rhombohedral ordered Sc0.4In0.4Ga0.2N (R-3m) / vdW-DF3-opt1 / calculated widest DOS gap near the Fermi level E_F 1.615 eV / calculated energy separation between the highest filled and lowest empty states 1.615 eV
VMoMnFeAl (R3m), (11-20) surface, 8.1 Å film / HISS / calculated band gap 0.0 eV